formula & space group & functional & remark & relative total energy (Cmcm phase taken as zero) [meV/atom] \\
\hline
germanium monosulfide & P6_3mc & revPBE & doubtful: it includes the strain energy of another functional's geometry & 79.76 \\